Calculated properties

| compound | space group | case | method | remark | result | experimental value |
|---|---|---|---|---|---|---|
| Mg3ZnSeS3 | No. 38 | - | PBEsol | - | mean separation ⟨d⟩ between selenium and its 6 closest neighbors 2.642 Å | - |
| HfNbC2 | No. 156 | P atom occupying a C lattice site (PC), 1 in 18 | PBEsol | - | substitution energy 0.44 eV | - |
| Rb2Se3(110) slab | No. 36 | 12.5 Å film | PBEsol | - | E_vac − E_CBM 3.03 eV | - |
| HfZrN2 | No. 123 | H atom occupying a N lattice site (HN) (next to 2 Hf and 4 Zr), 1 in 16 | WC | doubtful: it includes the strain energy of another functional's geometry | substitution energy 3.14 eV | - |
| α-cristobalite SiO2 | P41212 | (100) surface, 5.0 Å film | PBE | - | theoretical band-gap energy 5.78 eV | bulk SiO2 (quartz, P3121): band gap = 9.0 eV (approximate) |
| ZrCl3 (zirconium trichloride) | No. 193 | Hf atom occupying a Zr lattice site (HfZr), 1 in 6 | PBE+D3(BJ) | doubtful | average DOS within approximately ±0.4 eV of the Fermi level 0.280 states/eV per atom | - |
| cubic strontium disilicide(001) slab | - | 6.5 Å film | r²SCAN | - | vacuum work function 3.40 eV | - |
| BaPbGe2 | No. 12 | - | PBE | doubtful: the cell and its end members may not have kept one structure | ΔH_mix relative to BaPb3 (R-3m) and BaGe3 (R-3m) 55.63 meV per atom | - |
| AlBAs2(11-20) slab | No. 160 | 5.5 Å film | PBE | - | theoretical band-gap energy 0.47 eV | - |
| beta-yttrium disilicate | - | neutral Y self-interstitial (Y_i), 33-atom cell, from the pure elements | MACE-MPA-0 (machine-learned potential) | - | E_f 3.40 eV | - |
| IrCo3 | No. 187 | - | PBEsol | - | lattice constant a 2.581 Å; lattice constant c 8.042 Å; theoretical density 13.21 g/cm³; mean NN distance 2.467 Å; mean separation ⟨d⟩ between iridium and its 12 closest neighbors 2.578 Å | - |
| MgH2WO5 | P-1 | - | MACE-MPA-0 (machine-learned potential) | - | Debye temperature (elastic) 366.6 K | - |
| Ti3Nb3Bi2(10-10) slab | No. 155 | 8.7 Å film | PBEsol | - | vacuum work function 3.77 eV | - |
| Tl | P63/mmc | (11-20) surface, 5.2 Å film | PBEsol | doubtful | average DOS within approximately ±0.2 eV of the Fermi level 0.717 states/eV per atom | - |
| CoNiSi4 | No. 74 | neutral missing Si atom (VSi) (next to 1 Co and 3 Ni), 24-atom cell | r²SCAN | - | average DOS within approximately ±0.4 eV of the Fermi level 0.304 states/eV per atom | - |
| CdHgSTe | R3m | - | PET-OMat-S (machine-learned potential) | - | c44 6.40 GPa; Poisson's ratio from the Hill-averaged bulk and shear moduli 0.384; longitudinal sound speed in the polycrystalline material 2.846 km/s; polycrystalline shear wave velocity 1.235 km/s; Debye temperature (elastic) 131.4 K | - |